Calculated properties

OH⁻-mediated Sn–O bond scission in the SnO$_{2}$ model cluster Sn(OH)$_{3}$-OSn(OH)$_{3}$ in water, reactants plus 6 explicit H2O, etchant conc. 1 M, hydrolysis route; ωB97M-V/SMD//B3LYP-D4 (remark: this method missed its lab check; rough, as its top isn't a saddle; the metal has fewer neighbors than in many solids, so may react far more easily than its film; the metal may hold too few waters; ωB97M-V's barriers on metals are below measured ones; forms with a further bridge, which can be much lower, were left out); gas-phase electronic energy term in the Gibbs free energy barrier ΔG‡ at 25 °C 71.1 kJ mol⁻¹; solvation contribution to the Gibbs free energy of activation (implicit solvent, 25 °C) -22.4 kJ mol⁻¹; zero-point energy contribution to the Gibbs free energy of activation at 25 °C -6.9 kJ mol⁻¹; thermal enthalpy part of the Gibbs energy barrier at 25 °C 3.1 kJ mol⁻¹; −TΔS contribution to ΔG‡ at 25 °C -8.1 kJ mol⁻¹
aqueous cleavage of the Si-H bond of Si(OSiH3)3-H (a cluster model of silicon's native oxide) by HF with HCl, 3 more waters included explicitly, 1 mol dm⁻³ etchant with its components already associated, proceeds associatively; ωB97M-V/SMD//B3LYP-D4 (remark: this method missed its lab check); gas-phase electronic energy term in the Gibbs free energy barrier ΔG‡ at 25 °C 12.8 kJ mol⁻¹; solvation contribution to the Gibbs free energy of activation (implicit solvent, 25 °C) 11.9 kJ mol⁻¹; zero-point energy contribution to the Gibbs free energy of activation at 25 °C 5.8 kJ mol⁻¹; thermal enthalpy part of the Gibbs energy barrier at 25 °C 3.4 kJ mol⁻¹; −TΔS contribution to ΔG‡ at 25 °C 52.0 kJ mol⁻¹
wet-etch reaction in which aqueous F⁻ breaks the Si-H bond of a SiH(GeH$_{3}$)F-H cluster modeling SiGe, 3 extra explicit H2O, [etchant] = 1 M, associative pathway; ωB97M-V/SMD//B3LYP-D4 (remark: this method missed its lab check); gas-phase electronic energy term in the Gibbs free energy barrier ΔG‡ at 25 °C 113.0 kJ mol⁻¹; solvation contribution to the Gibbs free energy of activation (implicit solvent, 25 °C) -2.7 kJ mol⁻¹; zero-point energy contribution to the Gibbs free energy of activation at 25 °C -14.5 kJ mol⁻¹; thermal enthalpy part of the Gibbs energy barrier at 25 °C -0.9 kJ mol⁻¹; −TΔS contribution to ΔG‡ at 25 °C 0.6 kJ mol⁻¹
hydrolysis of the Ge–Si bond in the SiGe cluster model Ge(SiH$_{3}$)$_{2}$F-SiH$_{3}$ by H2O in aqueous solution, +3 explicit H2O, pure H2O, associative; ωB97M-V/SMD//B3LYP-D4 (remark: this method missed its lab check; ωB97M-V's barriers for Ge and SiGe are far above those from measured etch rates); gas-phase electronic energy term in the Gibbs free energy barrier ΔG‡ at 25 °C 156.7 kJ mol⁻¹; solvation contribution to the Gibbs free energy of activation (implicit solvent, 25 °C) -21.0 kJ mol⁻¹; zero-point energy contribution to the Gibbs free energy of activation at 25 °C -14.3 kJ mol⁻¹; thermal enthalpy part of the Gibbs energy barrier at 25 °C -0.9 kJ mol⁻¹; −TΔS contribution to ΔG‡ at 25 °C 45.8 kJ mol⁻¹
aqueous cleavage of the Si-As bond of SiH2(OH)-AsH2 (a cluster model of arsenic-doped silicon) by F⁻, 3 extra explicit H2O, [etchant] = 1 M, associative pathway; ωB97M-V/SMD//B3LYP-D4 (remark: this method missed its lab check); gas-phase electronic energy term in the Gibbs free energy barrier ΔG‡ at 25 °C -109.3 kJ mol⁻¹; solvation contribution to the Gibbs free energy of activation (implicit solvent, 25 °C) 80.7 kJ mol⁻¹; zero-point energy contribution to the Gibbs free energy of activation at 25 °C 13.9 kJ mol⁻¹; thermal enthalpy part of the Gibbs energy barrier at 25 °C -4.1 kJ mol⁻¹; −TΔS contribution to ΔG‡ at 25 °C 61.9 kJ mol⁻¹
hydrolytic Si–O bond cleavage in the zirconium silicate cluster Si(OH)$_{3}$-OZr(OH)$_{3}$ with aqueous H$_{3}$O⁺ as the acid, 3 extra explicit H2O, [etchant] = 1 M, associative pathway; ωB97M-V/SMD//B3LYP-D4 (remark: this method missed its lab check; the metal has fewer neighbors than in many solids, so may react far more easily than its film; the metal may hold too few waters; forms with a further bridge, which can be much lower, were left out); gas-phase electronic energy term in the Gibbs free energy barrier ΔG‡ at 25 °C 65.2 kJ mol⁻¹; solvation contribution to the Gibbs free energy of activation (implicit solvent, 25 °C) 1.2 kJ mol⁻¹; zero-point energy contribution to the Gibbs free energy of activation at 25 °C 2.8 kJ mol⁻¹; thermal enthalpy part of the Gibbs energy barrier at 25 °C -5.2 kJ mol⁻¹; −TΔS contribution to ΔG‡ at 25 °C 11.4 kJ mol⁻¹
aqueous cleavage of the Si-C bond of Si(OH)3-CH2SiH3 (a cluster model of SiC or SiCO) by two HF, 3 more waters included explicitly, 1 mol dm⁻³ etchant with its components already associated, proceeds associatively; ωB97M-V/SMD//B3LYP-D4 (remark: this method missed its lab check); gas-phase electronic energy term in the Gibbs free energy barrier ΔG‡ at 25 °C 88.0 kJ mol⁻¹; solvation contribution to the Gibbs free energy of activation (implicit solvent, 25 °C) 9.0 kJ mol⁻¹; zero-point energy contribution to the Gibbs free energy of activation at 25 °C 7.5 kJ mol⁻¹; thermal enthalpy part of the Gibbs energy barrier at 25 °C -4.4 kJ mol⁻¹; −TΔS contribution to ΔG‡ at 25 °C 64.5 kJ mol⁻¹
the aqueous oxidation of the Ge-Si bond of Ge(OH)2F-SiH3 (a cluster model of SiGe) by HO2⁻, 3 further explicit waters, etchant at 1 mol/L, multistep oxidation; ωB97M-V/SMD//B3LYP-D4 (remark: this method missed its lab check; ωB97M-V's barriers for Ge and SiGe are far above those from measured etch rates); gas-phase electronic energy term in the Gibbs free energy barrier ΔG‡ at 25 °C 124.5 kJ mol⁻¹; solvation contribution to the Gibbs free energy of activation (implicit solvent, 25 °C) -31.3 kJ mol⁻¹; zero-point energy contribution to the Gibbs free energy of activation at 25 °C -8.8 kJ mol⁻¹; thermal enthalpy part of the Gibbs energy barrier at 25 °C 1.3 kJ mol⁻¹; −TΔS contribution to ΔG‡ at 25 °C -1.2 kJ mol⁻¹
OH⁻-mediated Si–O bond scission in the SiO$_{2}$ model cluster Si(OSiH$_{3}$)(OH)$_{2}$-OSiH$_{3}$ in water, 3 extra explicit H2O, [etchant] = 1 M, associative pathway; ωB97M-V/SMD//B3LYP-D4 (remark: this method missed its lab check); gas-phase electronic energy term in the Gibbs free energy barrier ΔG‡ at 25 °C 36.5 kJ mol⁻¹; solvation contribution to the Gibbs free energy of activation (implicit solvent, 25 °C) 12.4 kJ mol⁻¹; zero-point energy contribution to the Gibbs free energy of activation at 25 °C -1.4 kJ mol⁻¹; thermal enthalpy part of the Gibbs energy barrier at 25 °C -3.7 kJ mol⁻¹; −TΔS contribution to ΔG‡ at 25 °C 9.9 kJ mol⁻¹
Si-Si cleavage by H$_{2}$F$_{3}$⁻(aq) in silicon modeled as the SiH$_{3}$-SiH$_{3}$ cluster, 3 extra explicit H2O, [etchant] = 1 M, associative pathway; ωB97M-V/SMD//B3LYP-D4 (remark: this method missed its lab check); gas-phase electronic energy term in the Gibbs free energy barrier ΔG‡ at 25 °C 28.7 kJ mol⁻¹; solvation contribution to the Gibbs free energy of activation (implicit solvent, 25 °C) 17.3 kJ mol⁻¹; zero-point energy contribution to the Gibbs free energy of activation at 25 °C -2.3 kJ mol⁻¹; thermal enthalpy part of the Gibbs energy barrier at 25 °C 1.3 kJ mol⁻¹; −TΔS contribution to ΔG‡ at 25 °C 44.7 kJ mol⁻¹
H$_{3}$PO$_{4}$-mediated Si–O bond scission in the SiO$_{2}$ model cluster Si(OSiH$_{3}$)$_{2}$(OH)-OH in water, 3 extra explicit H2O, [etchant] = 1 M, associative pathway; ωB97M-V/SMD//B3LYP-D4 (remark: this method missed its lab check); gas-phase electronic energy term in the Gibbs free energy barrier ΔG‡ at 25 °C -53.0 kJ mol⁻¹; solvation contribution to the Gibbs free energy of activation (implicit solvent, 25 °C) 39.2 kJ mol⁻¹; zero-point energy contribution to the Gibbs free energy of activation at 25 °C 12.6 kJ mol⁻¹; thermal enthalpy part of the Gibbs energy barrier at 25 °C -2.9 kJ mol⁻¹; −TΔS contribution to ΔG‡ at 25 °C 65.3 kJ mol⁻¹
Ga–P oxidation by H$_{2}$O$_{2}$(aq) in GaP modeled as the Ga(OH)$_{2}$(H$_{2}$O)-PH$_{2}$ cluster, 3 additional explicit water molecules, 1 M etchant, stepwise oxidation; ωB97M-V/SMD//B3LYP-D4 (remark: this method missed its lab check; probably too high, as this functional overestimates saddles with a long O-O bond; the metal has fewer neighbors than in many solids, so may react far more easily than its film; the metal may hold too few waters; ωB97M-V's barriers on metals are below measured ones); gas-phase electronic energy term in the Gibbs free energy barrier ΔG‡ at 25 °C 135.4 kJ mol⁻¹; solvation contribution to the Gibbs free energy of activation (implicit solvent, 25 °C) -8.1 kJ mol⁻¹; zero-point energy contribution to the Gibbs free energy of activation at 25 °C -7.6 kJ mol⁻¹; thermal enthalpy part of the Gibbs energy barrier at 25 °C 0.7 kJ mol⁻¹; −TΔS contribution to ΔG‡ at 25 °C -0.6 kJ mol⁻¹